Simulation summary

formula & symmetry & case & functional & remark & result \\
\hline
Fe5Sn(10-10) surface & P-3m1, no. 164 & film thickness 14.2 Å & DFT-PBEsol & - & net magnetization 1.94 μB per atom \\
Nb5In(1 0 1) surface & P4/mmm, no. 123 & film thickness 9.6 Å & DFT (r2SCAN) & - & workfunction 3.56 eV \\
SrRuIrSi2(1 0 0) surface & I-4m2, no. 119 & film thickness 6.2 Å & DFT (r2SCAN) & - & workfunction 3.93 eV \\
ErCuPb(10-10) surface & P63mc, no. 186 & film thickness 3.9 Å & DFT-PBEsol & - & computed band-gap energy 0.00 eV \\
Hf2Zr2SnS10 & C2/m & sheet, 2 layers & DFT (LDA) & - & m_h* (harmonic average over directions) 0.329 m_0 \\
Ti2RuNi2Al5 & P4/mmm & (101) surface, 5.7 Å film & HISS & - & computed band-gap energy 0.00 eV \\
Zr4NiBi2 & I4/mcm & (101) surface, 9.2 Å film & DFT-PBEsol & - & computed band-gap energy 0.00 eV \\
ordered Ta2.5Nb1.5Si3 & Amm2, no. 38 & - & SevenNet-l3i5 (machine-learned potential) & - & volume 16.0 Å3/atom \\
ordered Mg0.5Zn0.5Ag(1 1 0) surface & Fm-3m, no. 225 & film thickness 4.5 Å & r2SCAN+SOC & doubtful & D(E) averaged from about 0.2 eV below to about 0.2 eV above E_F 0.470 states/eV per atom \\
Ta2AlRh5 & Fmm2, no. 42 & near configuration & AM05 & - & D(E) averaged from about 0.4 eV below to about 0.4 eV above E_F 0.397 states/eV per atom \\
Be3CuSe2Te2 & C2 & - & DFT (r2SCAN) & - & 589 nm reflectivity 13.70 %; real refractive index (589 nm) 2.101; 589 nm extinction coefficient 0.350; real refractive index (193 nm) 2.592; 193 nm extinction coefficient 2.332 \\
TiTaCo2Al4 & P4mm, no. 99 & - & DFT (LDA) & - & D(E) averaged from about 0.4 eV below to about 0.4 eV above E_F 0.696 states/eV per atom \\
Cd4HgSe2Te3 & R3m & (010) surface, 9.0 Å film & HSEsol & - & computed smallest valence-to-conduction band gap at the same k-point 1.860 eV \\
KNaPdAs2 & Cmcm & - & hybrid DFT (HSE06) & - & enthalpy of formation -0.63 eV/atom \\
Ta3Ni & Pm-3n & - & rVV10 & - & D(E) averaged from about 0.4 eV below to about 0.4 eV above E_F 1.025 states/eV per atom \\
SrCa2ZnO4 & Cmcm, no. 63 & Hg_Zn defect, 1 in every 4 substituted & optPBE-vdW & doubtful: it includes the strain energy of another functional's geometry & substitution energy E_sub 3.30 eV \\
V3PdCu & I4mm & neutral Cu vacancy, 25-atom cell & LDA (VWN) & - & D(E) averaged from about 0.4 eV below to about 0.4 eV above E_F 0.967 states/eV per atom \\
HfTiFeIr & F-43m & (110) surface, 4.4 Å film & DFT (r2SCAN) & doubtful & D(E) averaged from about 0.2 eV below to about 0.2 eV above E_F 0.863 states/eV per atom; spin polarization around the Fermi energy -34.26 %; maximum local spin moment 2.078 Bohr magnetons \\
Ag2CdSiS3Se & Cm, no. 8 & Sb_Se defect, 1 in every 4 substituted & DFT (r2SCAN) & - & total spin moment m_s of the cell 1 Bohr magnetons; maximum local spin moment 0.251 Bohr magnetons \\
Ti4AuZn & P4/mmm, no. 123 & W_Ti defect (next to 8 Ti and 4 Zn), 1 in every 16 substituted & hybrid DFT (HSE06) & - & substitution energy E_sub 1.29 eV \\
gold(III) oxide chloride & R-3, no. 148 & neutral Cl_Au defect, 36-site supercell & RS-DDH & - & computed largest spacing between adjacent energy levels near the Fermi level 2.598 eV; computed occupied-unoccupied gap 2.598 eV \\
cadmium indium oxide & I41/amd, no. 141 & Na_In defect, 1 in every 8 substituted & DFT (r2SCAN) & - & total spin moment m_s of the cell 2 Bohr magnetons; maximum local spin moment 0.364 Bohr magnetons \\
Co7CuAg2 & Amm2 & - & DFT (r2SCAN) & - & mean nearest-neighbour (NN) distance of copper for a coordination number of 10 2.496 Å \\
CoAg3Ti2Al2 & C222 & - & DFT (r2SCAN) & - & computed band-gap energy 0.00 eV \\